Q: What does HSE06-D3//r2SCAN+rVV10 give for SiH2Cl2 adsorbed on amorphous Al2O3 with 7.2 F per nm² (coverage 0.90 per nm², intact) (remark: not checked against measurements; one small patch, and a learned potential made the glass; the surface is metastable, as it has a lower form)?
A: The binding energy to the surface (negative if bound) is -0.80 eV.

Q: What does rev-vdW-DF2//r2SCAN+rVV10 give for atomic Cl adsorbed on α-cristobalite SiO2(101) with 4.9 NH2 per nm² (coverage 0.61 per nm²) (remark: not checked against measurements; the surface is metastable, as it has a lower form)?
A: The binding energy to the surface (negative if bound) is -0.99 eV and the adsorption energy referenced to half a gas-phase Cl₂ molecule is 0.43 eV.

Task: estimate the optB88-vdW//rev-vdW-DF2 result for H₂ on O-precovered Ru(101̄5) (8.9 O/nm²) (1.35 nm² cell) (remark: the same calculation in rev-vdW-DF2 missed its lab check on clean surfaces; the search may have missed a lower arrangement of the layer).
Answer: ΔE_ads (negative for stable adsorption) -0.18 eV

Task: estimate the RPBE//rev-vdW-DF2 result for cyclo[CH2CH2CH2CHCH] adsorbed on Ir(211) (remark: the same calculation in rev-vdW-DF2 missed its lab check).
Answer: ΔE_ads (negative for stable adsorption) -1.04 eV and reaction energy of formation from gaseous CH₄ and gaseous H₂ 4.33 eV

Task: estimate the vdW-DF2 result for 2,2,6,6-tetramethyl-3,5-heptanedione (enol) adsorbed on Mo(110), with half a layer of O in threefold hollows (2×1) (coverage 0.55 per nm², intact) (remark: not checked against measurements; at best metastable, as a reacted form is lower in r2SCAN+rVV10).
Answer: binding energy to the surface (negative if bound) -0.94 eV

Task: estimate the RPBE result for F* on clean β-Mo₂N(001) (coverage 0.69 per nm²) (remark: the same calculation in r2SCAN+rVV10 missed its lab check; the surface is metastable, as it has a lower form; a bond of the surface opens).
Answer: binding energy to the surface (negative if bound) -4.95 eV and adsorption energy referenced to half a gas-phase F₂ molecule -3.97 eV

Task: estimate the rev-vdW-DF2//r2SCAN+rVV10 result for SiMe2Cl2 adsorbed on hydroxylated anatase TiO2(001), with 4.7 terminal OH per nm² (coverage 0.78 per nm², intact) (remark: not checked against measurements; the real surface's reconstruction is left out).
Answer: binding energy to the surface (negative if bound) -0.56 eV

Task: estimate the HSE06-D3//r2SCAN+rVV10 result for (benzene)(1,3-cyclohexadiene)ruthenium adsorbed on hydroxylated monoclinic HfO2(-111), with 2.3 terminal OH and 2.3 bridging OH per nm² (coverage 0.76 per nm², intact) (remark: not checked against measurements).
Answer: binding energy to the surface (negative if bound) -1.11 eV

Task: estimate the rev-vdW-DF2 result for PF₃ on O-precovered Rh(111) (6.0 O/nm²) (1.01 nm² cell) (remark: this method missed its lab check on clean surfaces).
Answer: ΔE_ads (negative for stable adsorption) -1.74 eV and change in adsorption energy relative to the clean surface (positive = weaker binding) 0.07 eV

Q: What does HSE06-D3//r2SCAN+rVV10 give for MeOH adsorbed on Si(100)-(2×1), with one OH and one H on each dimer, and every OH on the same side of the row (coverage 0.85 per nm², intact) (remark: not checked against measurements)?
A: The binding energy to the surface (negative if bound) is -0.74 eV.

Task: estimate the optB88-vdW//rev-vdW-DF2 result for SiI3OC(CH3)(CHC(CH3)(O)) adsorbed on Co/Si-terminated CoSi2(110) (remark: the same calculation in rev-vdW-DF2 missed its lab check; a lower, chelated state may have been missed).
Answer: ΔE_ads (negative for stable adsorption) -2.21 eV and formation energy, gas references CH₄, H₂O, SiH₄, HI and H₂ 0.49 eV

Task: estimate the r2SCAN+rVV10 result for 3-hexyne adsorbed on bare Cu(111) (coverage 0.67 per nm², intact) (remark: this method missed its lab check).
Answer: binding energy to the surface (negative if bound) -1.97 eV

Task: estimate the rev-vdW-DF2//r2SCAN+rVV10 result for atomic O on OH/NH-covered β-Si₃N₄(0001) (6.0 and 6.0 per square nanometre, respectively) (coverage 0.67 per nm²) (remark: not checked against measurements; the surface is metastable, as it has a lower form; a bond of the surface opens).
Answer: binding energy to the surface (negative if bound) -2.68 eV and adsorption energy referenced to half a gas-phase O₂ molecule 0.40 eV

Task: estimate the HSE06-D3//r2SCAN+rVV10 result for H₂S on clean tetragonal SrTiO₃(001) with an outermost TiO₂ layer (coverage 0.83 per nm², intact) (remark: not checked against measurements; the real surface's reconstruction is left out).
Answer: binding energy to the surface (negative if bound) -0.77 eV

Task: estimate the ωB97M-V//r2SCAN+rVV10 result for NMe3 adsorbed on Si0.5Ge0.5(100)-(2×1), with one H on each dimer atom (coverage 0.82 per nm², intact) (remark: not checked against measurements; one random arrangement of the alloy).
Answer: binding energy to the surface (negative if bound) -0.35 eV

Q: What does rev-vdW-DF2//r2SCAN+rVV10 give for the H atom adsorbed on pristine Ge(100) in the p(2×2) buckled-dimer reconstruction (coverage 0.78 per nm²) (remark: the same calculation in r2SCAN+rVV10 missed its lab check)?
A: The binding energy to the surface (negative if bound) is -2.57 eV and the adsorption energy referenced to half a gas-phase H₂ molecule is -0.14 eV.